Simulation summary

With r2SCAN+D3(BJ), we obtain for phosphorus substituting for selenium (site 2 of 4) in In5Ga3Te4Se4 (space group No. 156) (1-in-12 replacement) an energy of substitution of 1.44 eV. Calculations on the (001) surface of cotunnite-type MnF2 (space group Pnma) (10.3 Å film) with r2SCAN (remark: not the ground state) yield a total magnetic moment per atom of 1.67 μB per atom. With PBEsol, we obtain for Ni3GeS2Se2 (space group No. 5) a density of states N(E) averaged over approximately EF ± 0.4 eV of 0.743 states/eV per atom. With r2SCAN, we obtain for a (11-20)-oriented Cs3GaF6 surface (space group No. 148) (film thickness 13.4 Å) an E_vac − E_CBM of 0.98 eV. With r2SCAN, we obtain for Cu substituting for Ag in Pd2Au5Ag (space group Pbam) (1 in 4) an a of 5.731 Å, a b-axis lattice constant of 11.47 Å, a lattice constant c of 4.046 Å, a mean dopant–neighbour distance over the 12 closest atoms of 2.821 Å and a change in cell volume per atom of -0.897 %. With LDA, we obtain for a (001)-oriented Sr2Pt2Al3 surface (space group No. 12) (film thickness 19.4 Å) a work function φ of 3.07 eV. With PBEsol, we obtain for a (100)-oriented ZrNbSb surface (space group No. 62) (film thickness 14.7 Å) a specific surface energy of 2.30 J/m². With LDA, we obtain for cadmium substituting for zinc (next to 4 S) in Mg2Zn2S3Se (space group No. 160) (1-in-8 replacement) (remark: doubtful: it includes the strain energy of another functional's geometry) an energy of substitution of 0.45 eV. With MS0, we obtain for HfSeTe (space group C2/m) a density of states N(E) averaged over approximately EF ± 0.2 eV of 0.079 states/eV per atom. Calculations on GdTaO4 (space group P2/c) with PBEsol+U yield a highest spin magnetic moment among all atomic sites of 6.848 μ_B. Calculations on MgSn2HgTe4 (space group No. 10) with r2SCAN yield a density of states N(E) averaged over approximately EF ± 0.4 eV of 0.284 states/eV per atom. With PBEsol, we obtain for LaYGe3 (space group No. 63) an E_f of -0.81 eV/atom. Calculations on a (110)-oriented VNi5 surface (space group No. 12) (film thickness 9.4 Å) with HSE06 (remark: doubtful: it includes the strain energy of another functional's geometry) yield a specific surface energy of 2.59 J/m². Calculations on a neutral germanium-on-tantalum antisite defect in Ta6AlGe (space group No. 200) (cell size N_atoms = 32) with HSE06 yield a density of states N(E) averaged over approximately EF ± 0.4 eV of 0.677 states/eV per atom. With HSE06, we obtain for a (100)-oriented SrSnS2 surface (space group No. 11) (film thickness 8.4 Å) a specific surface energy of 0.36 J/m². Calculations on Mn2Co4PdPtNi8 (space group No. 121) with r2SCAN (remark: doubtful: it includes the strain energy of another functional's geometry) yield an E_f of -0.06 eV/atom. Calculations on SrMoN3 (space group P1) with HSE06 yield a calculated maximum bandgap in the neighbourhood of the Fermi energy of 1.509 eV and a calculated E_gap (HOMO-LUMO) of 1.509 eV. Calculations on germanium substituting for gallium in a sheet of GaAlSe3 (1-in-6 replacement) with HSE12s yield a calculated maximum bandgap in the neighbourhood of the Fermi energy of 0.988 eV, a calculated E_gap (HOMO-LUMO) of 0.864 eV, a total magnetic moment per cell of 1 μ_B and a highest spin magnetic moment among all atomic sites of 0.222 μ_B. Calculations on Fe2Pd8Au (space group No. 12) with PBEsol yield an E_f of -0.08 eV/atom. Calculations on a (10-11)-oriented Ag2Cu2In surface (space group No. 166) (film thickness 10.0 Å) with HSE06 yield a work function φ of 3.97 eV. With LDA, we obtain for a neutral palladium-on-bismuth antisite defect in Pd9ZnBi2 (space group No. 123) (cell size N_atoms = 24) a density of states N(E) averaged over approximately EF ± 0.4 eV of 0.813 states/eV per atom. With r2SCAN+D3(BJ), we obtain for antimony substituting for selenium (site 2 of 2) in LaLuCu2O2Se2 (space group No. 99) (1-in-8 replacement) an energy of substitution of 2.11 eV. Calculations on Ti3TaAl2C2 (space group P3m1) with r2SCAN yield a volume of 13.9 Å^3/atom. With r2SCAN, we obtain for calcium substituting for tantalum (site 2 of 2) in 6R-tantalum diselenide (space group No. 160) (1-in-8 replacement) a density of states N(E) averaged over approximately EF ± 0.4 eV of 0.433 states/eV per atom.